Compound, Functional, Remark, Bond-breaking enthalpy at 298 K [kJ/mol]
gas-phase reaction ZrMe(NMe2)3 → ZrMe(NMe2)2 + NMe2, r2SCAN-D4//PBE0-D3(BJ), not checked against measurements, 350.9